First-principles data

formula & symmetry & method & net magnetic moment μ [μB per atom] \\
\hline
orthorhombic LaAu2 & Imma, orthorhombic & r2SCAN+rVV10 & 0.00 \\
cubic CaIrZnH6 & F-43m, cubic & DFT (r2SCAN) & 0.10 \\
orthorhombic InAlSiO4 & Pna2_1, orthorhombic & DFT (r2SCAN) & 0.00 \\
Ag3SCl & R3 & r2SCAN+rVV10 & 0.00 \\
rhombohedral Nb4C3 & R-3m, rhombohedral & r2SCAN+rVV10 & 0.00 \\
rhombohedral Y3Pt4 & R-3, rhombohedral & DFT (r2SCAN) & 0.00 \\
hexagonal SrZn2 & P6/mmm, hexagonal & DFT (PBEsol) & 0.00 \\
trigonal Ca2Ag2SbAs & P3m1, trigonal & DFT (r2SCAN) & 0.00 \\
orthorhombic Be3Si2B2O10 & Pbcn, orthorhombic & DFT (r2SCAN) & 0.00 \\
orthorhombic MgBeF4 & Cmcm, orthorhombic & r2SCAN+rVV10 & 0.00 \\
Na5Sr4Nb7O24 & R3 & DFT (r2SCAN) & 0.00 \\
monoclinic SrMgGe2O6 & C2/m, monoclinic & hybrid DFT (HSE06) & 0.00 \\
tetragonal TaBe2B2 & I4/mmm, tetragonal & DFT (r2SCAN) & 0.00 \\
orthorhombic Rb3LuGe3O9 & Cmcm, orthorhombic & DFT (r2SCAN) & 0.00 \\
rhombohedral AgNbO3 & R3c, rhombohedral & r2SCAN+rVV10 & 0.00 \\
hexagonal CaAgPb & P-6m2, hexagonal & DFT (r2SCAN) & 0.00 \\